Calculated properties

LaY5Sb3As3 (space group Cm)
functional: r2SCAN
calculated density: 5.767 g/cm^3
⟨d_NN⟩: 2.964 Å
lattice constant a: 7.464 Å
lattice parameter b: 12.90 Å
lattice parameter c: 7.432 Å
interaxial angle β in the conventional cell: 109.2 °